{"compound": "MnNi2Co", "space_group": "P3m1", "method": "MEAM (force field)", "atomic volume [Å^3/atom]": 11.3}
{"compound": "TiRuTe", "space_group": "F-43m, cubic", "method": "r²SCAN", "conduction-band effective mass [m_e]": 0.65}
{"compound": "Fe3Ni3AlSb", "space_group": "Amm2", "system": "+1.5% biaxial strain in the (001) plane", "method": "r²SCAN", "calculated band-gap energy [eV]": 0.00}
{"compound": "Co3PdSi4", "space_group": "R3", "method": "SevenNet-l3i5 (machine-learned potential)", "second-order elastic constant C44 [GPa]": 45.37, "Voigt-Reuss-Hill Poisson ratio ν_VRH": 0.391, "polycrystalline longitudinal sound velocity [km/s]": 6.375, "shear sound speed (polycrystalline) [km/s]": 2.697, "θD from elastic constants [K]": 399.3}
{"compound": "B1-MoN", "space_group": "Fm-3m, cubic", "method": "PBE", "formation enthalpy [eV/atom]": -0.04, "experiment": "MoN (phase not stated): formation enthalpy = -17 kcal/mol"}
{"compound": "VTa₂NbS₈", "space_group": "Pmmm, orthorhombic", "method": "PET-OMat-S (machine-learned potential)", "atomic volume [Å^3/atom]": 20.1}
{"compound": "BaHfH₆", "space_group": "R-3m, rhombohedral", "method": "PBEsol", "calculated band-gap energy [eV]": 0.00}
{"compound": "InGa₃Al₂N₆", "space_group": "Cm, monoclinic", "system": "ε_biax = -2% in the (001) plane", "method": "PBE", "calculated Eg^dir [eV]": 1.711}
{"compound": "ScAlO₃ perovskite", "space_group": "Pnma, orthorhombic", "system": "uniaxially strained by -3% along [001]", "method": "MACE-MPA-0 (machine-learned potential)", "strain-induced change in total energy [meV per atom]": 7.848, "uniaxial stress (+ tensile, − compressive) [GPa]": -8.609}
{"compound": "WC", "space_group": "F-43m", "method": "PBEsol", "density of electronic states g(E) within roughly 0.2 eV on either side of the Fermi level [states/eV per atom]": 0.478, "mean magnitude of the group velocity on the Fermi surface [10⁵ m/s]": 4.746}
{"compound": "Ga4As3P", "space_group": "P-43m", "method": "SevenNet-0 (machine-learned potential)", "bulk modulus B0 [GPa]": 64}
{"compound": "GaTe", "system": "2D sheet", "method": "PET-MAD-S 1.6+D3(BJ) (machine-learned potential)", "minimum optical phonon frequency ω_min at the Γ point (imaginary modes negative) [1/cm]": 45.32}
{"compound": "WMoSe₃Te", "space_group": "P3m1, trigonal", "system": "ε_biax = -1.2% in the (0001) plane", "method": "PBE+D3(BJ)", "hole effective mass (harmonic mean over directions) [m_e]": 1.321, "strain-induced change in total energy [meV per atom]": 4.173, "mean biaxial stress (tension positive) [GPa]": -2.628}
{"compound": "tetragonal SrMoO₄", "system": "uniaxially strained by +1% along [001]", "method": "PET-MAD-S 1.6 (machine-learned potential)", "strain-induced change in total energy [meV per atom]": 0.328, "uniaxial stress (+ tensile, − compressive) [GPa]": 0.766}
{"compound": "CoCrO₄", "space_group": "Cmcm, orthorhombic", "system": "ε_biax = +0.8% in the (010) plane", "method": "PBE", "largest on-site spin moment [μ_B]": 2.428, "strain-induced change in total energy [meV per atom]": 0.885, "mean biaxial stress (tension positive) [GPa]": 1.292}
{"compound": "tetragonal Sr₂MgWO₆", "system": "ε_biax = -3% in the (001) plane", "method": "r²SCAN", "strain-induced change in total energy [meV per atom]": 18.56, "mean biaxial stress (tension positive) [GPa]": -8.316}
{"compound": "Ti₂CuAl", "space_group": "P4/mmm, tetragonal", "method": "EAM (force field)", "remark": "doubtful: it relaxed to a cell whose proportions differ from the given one's by over 8%", "second-order elastic constant C44 [GPa]": 58.36, "Voigt-Reuss-Hill Poisson ratio ν_VRH": 0.340, "polycrystalline longitudinal sound velocity [km/s]": 5.616, "shear sound speed (polycrystalline) [km/s]": 2.764, "θD from elastic constants [K]": 366.2}
{"compound": "Y₂ScInN₄", "space_group": "Cm, monoclinic", "system": "ε_biax = -1% in the (001) plane", "method": "PBEsol", "atomic volume [Å^3/atom]": 13.0}
{"compound": "In2PAs", "space_group": "P-4m2", "system": "+2.25% uniaxial strain along [001]", "method": "PET-OMat-S (machine-learned potential)", "remark": "without LO-TO splitting", "top zone-centre optical mode [1/cm]": 279}
{"compound": "ZnGeN₂", "space_group": "P3m1, trigonal", "method": "LDA", "remark": "doubtful: it includes the strain energy of another functional's geometry", "formation enthalpy [eV/atom]": -0.44}
{"compound": "Ta6O13", "space_group": "C2/m", "method": "rSCAN", "calculated band-gap energy [eV]": 0.00}
{"compound": "MoSe2", "system": "sheet, +0.5% uniaxial strain in its plane, at right angles to a shortest lattice vector", "method": "PET-OMAD-S (machine-learned potential)", "strain-induced change in total energy [meV per atom]": 0.280, "uniaxial stress (tension positive) [N/m]": 0.542}
{"compound": "Co₂RuSi₆", "space_group": "P-3m1, trigonal", "method": "MACE-MPA-0 (machine-learned potential)", "atomic volume [Å^3/atom]": 13.7}
{"compound": "MgTi₂O₄ spinel", "space_group": "Fd-3m, cubic", "system": "under 2.5 GPa", "method": "LDA", "density of electronic states g(E) within roughly 0.4 eV on either side of the Fermi level [states/eV per atom]": 0.544}